Simulation summary

r²SCAN gives Pb substituting for Cu in chalcopyrite CuGaTe2 (I-42d) (1 in 8) a calculated gap between filled and empty levels of 0.000 eV.
HSE06+D3(BJ) predicts that the point defect Pb_{Sb} in rhombohedral Bi2Sb2S3 (R-3m, #166) (1 out of 8) has a calculated gap between filled and empty levels of 0.000 eV.
PBEsol gives the point defect Au_{Ni} in wolframite-type NiMoO4 (P2/c, #13) (1 out of 4) (remark: not the ground state; doubtful: the moment doesn't fit the electron count, so bands are partly filled on this k-mesh) a calculated gap between filled and empty levels of 0.000 eV.
PBEsol+D3 gives the point defect Hg_{Al} (site 1 of 2) in trigonal Ga3Al2BAs6 (P3m1, #156) (1 out of 6) a calculated gap between filled and empty levels of 0.000 eV.
PBEsol gives a neutral In vacancy (site 2 of 2) in In2Ga5Sb7 (R3m) (42-atom cell) a calculated gap between filled and empty levels of 0.000 eV.
PBE0-1/3 gives a neutral S interstitial in CsVS2O8 (P-3) (36-atom cell) a calculated gap between filled and empty levels of 4.610 eV, a net spin moment of the cell of 6 μB and a largest spin moment on one atom of 1.677 μB.
r²SCAN gives the point defect S_{Te} in TlSe-type InGaTe2 (S doping level: 6.25%) a calculated gap between filled and empty levels of 0.066 eV.
HSE06 predicts that the point defect Mn_{Si} (site 5 of 6) in monoclinic SnGe3Si3 (Cm, #8) (1 out of 18) (remark: doubtful: the moment doesn't fit the electron count, so bands are partly filled on this k-mesh) has a calculated gap between filled and empty levels of 0.000 eV, a net spin moment of the cell of 4 μB and a largest spin moment on one atom of 4.126 μB.
PBEsol predicts that the point defect Ni_{Al} in β-Al2TiO5 (Ni doping level: 25%) has a calculated gap between filled and empty levels of 0.094 eV.
r²SCAN predicts that the point defect Tc_{Re} in double perovskite Ba2CoReO6 (1 out of 4) (remark: not the ground state) has a calculated gap between filled and empty levels of 0.000 eV.
PBEsol gives the point defect C_{Se} in tetragonal PbSe2 (I4/mcm, #140) (C doping level: 25%) a calculated gap between filled and empty levels of 0.000 eV.
HSE12s gives the point defect Mn_{Zn} in B3 ZnO (1 out of 27) a calculated gap between filled and empty levels of 2.307 eV, a net spin moment of the cell of 5 μB and a largest spin moment on one atom of 4.298 μB.
HSE06 gives the point defect Sn_{V} in cubic CsVCl6 (F-43m, #216) (1 out of 4) (remark: doubtful: the run may have ended in a false, metastable or unconverged electronic or spin state) a calculated gap between filled and empty levels of 0.000 eV.
r²SCAN gives the neutral point defect V_{Ti} in monoclinic AgCrTiS4 (P2/m, #10) (28 atoms per supercell) a calculated gap between filled and empty levels of 0.000 eV.
HSE06 predicts that the point defect W_{Bi} in tetragonal La2BiSbTe2 (P-4m2, #115) (1 out of 4) (remark: doubtful: the moment doesn't fit the electron count, so bands are partly filled on this k-mesh) has a calculated gap between filled and empty levels of 0.000 eV, a net spin moment of the cell of 4.503 μB and a largest spin moment on one atom of 2.953 μB.
PBEsol+D3 predicts that the neutral point defect As_{i} in trigonal In5GaP4As2 (P3m1, #156) (36 atoms per supercell) has a calculated gap between filled and empty levels of 0.000 eV.